r2SCAN+rVV10 run on Bi4As3S(10-1) surface in Pm, AsS termination above 2 Bi finished: work function = 4.00 eV
r2SCAN meta-GGA run on Ti3SiN in Cmcm, (010) surface, ending in Si over 2 Ti finished: work function = 4.80 eV
r2SCAN meta-GGA run on intermetallic Zr6FeGa2(0001) surface in P-62m, half a layer of Zr3Fe termination above Zr3Ga2 finished: work function = 3.20 eV
r2SCAN meta-GGA run on intermetallic Sr5Sn3(001) surface in I4/mcm, half a layer of Sn termination above 2 Sr finished: work function = 3.60 eV
r2SCAN meta-GGA run on cobalt germanide (Co7Ge4) in P-6m2, (10-10)-oriented surface, CoGe2 termination above Co2Ge2 finished: work function = 4.38 eV
r2SCAN meta-GGA run on intermetallic La6NiGa2(10-10) surface in P-62m, half a layer of La2Ni termination above La finished: work function = 2.99 eV
r2SCAN meta-GGA run on Ca6Ga2O in P21/c, (001) surface, ending in Ca over 2 Ga finished: work function = 2.67 eV
r2SCAN meta-GGA run on iron nitride (FeN) in F-43m, (331)-oriented surface, N termination above Fe finished: work function = 5.11 eV
r2SCAN meta-GGA run on intermetallic Tb4PtGa12(100) surface in Im-3m, half a layer of Ga termination above PtGa8 finished: work function = 4.31 eV
r2SCAN meta-GGA run on yttrium iridium silicide (YIrSi) in Pnma, (101)-oriented surface, Y2Si termination above Ir finished: work function = 2.88 eV
r2SCAN meta-GGA run on vanadium gallium carbide (V5Ga2C3) in R-3m, (0001)-oriented surface, Ga termination above V, C and V finished: work function = 4.38 eV
r2SCAN meta-GGA run on intermetallic RuRhZnSn(100) surface in F-43m, half a layer of RuRh termination above ZnSn finished: work function = 4.01 eV